First-principles data

compound; system; functional; C_Q(¹⁷O) [MHz]; site spin magnetisation (Voronoi-cell integration) [electrons]
baddeleyite (ZrO2); molybdenum atom occupying a zirconium lattice site, charge -1, spin 3/2, about C1 symmetry, nucleus: O with 2 Zr at 2.00 to 2.13 Å and 1 Mo at 2.03 Å, 2.03 Å from the atom with the most spin; r2SCAN on HSE06 geometries; -1.26; 0.089